{"compound": "Sr6AgZn2", "space_group": "C2/m", "method": "DFT (r2SCAN)", "formation enthalpy [eV/atom]": -0.1}
{"compound": "CeZnSn", "space_group": "P63/mmc", "method": "DFT (r2SCAN)", "formation enthalpy [eV/atom]": -0.7}
{"compound": "GaSi2Te6", "space_group": "C2/c", "method": "r2SCAN+rVV10", "formation enthalpy [eV/atom]": -0.1}
{"compound": "Ra3Ca2Si2N6", "space_group": "C2/c", "method": "DFT (r2SCAN)", "formation enthalpy [eV/atom]": -1.1}
{"compound": "Ba3Zn", "space_group": "Cmcm", "method": "r2SCAN+rVV10", "formation enthalpy [eV/atom]": -0.1}
{"compound": "Ba4PtAg2", "space_group": "C2/m", "method": "DFT (r2SCAN)", "formation enthalpy [eV/atom]": -0.4}
{"compound": "ordered Hf0.5Zr2.5In", "space_group": "Pbam", "method": "DFT (r2SCAN)", "formation enthalpy [eV/atom]": -0.3}
{"compound": "WNi4Pt5", "space_group": "P4/mmm", "method": "DFT (r2SCAN)", "formation enthalpy [eV/atom]": -0.1}